DFT results

With r2SCAN shifted to the HSE06 gap with spin–orbit coupling, we obtain for Bi2Cu2O2SeS (P4mm) a refractive index for 589 nm light polarised normal to the c axis of 3.76 and a real part of the refractive index for E ∥ c at 589 nm of 3.94. With r2SCAN, we obtain for V8Cr2Ir (C2/m) a NN V–Cr separation of 2.49 Å, a distance between nearest vanadium atoms of 2.51 Å and a NN V–Ir separation of 2.57 Å. Calculations on TiRuO4 (Cmmm) with r2SCAN yield a ρλ along the worst axis of 501 ×10⁻¹⁶ Ω m². Calculations on V3Sb(PO4)4 (Pm) with r2SCAN+U shifted to the HSE06 gap yield a direct absorption onset at α = 1 μm⁻¹ of 3.00 eV, a theoretical E_onset − E_g of 0.19 eV, a direct absorption onset at α = 10 μm⁻¹ of 5.17 eV, a direct absorption coefficient at 589 nm of 0.00 per μm and an ideal solar cell efficiency for a 0.5 μm thick absorber with direct absorption only of 4.1 %.